First-principles data

crystal	symmetry	functional	formation energy from the elements [eV/atom]
In₃Ga₅	P4/mmm	r²SCAN	0.1